DFT results

[RPBE] atomic N adsorbed on bare Ir(111), coverage 0.98 per nm²: d_min(N_ads-Ir_surf) = 1.96 angstrom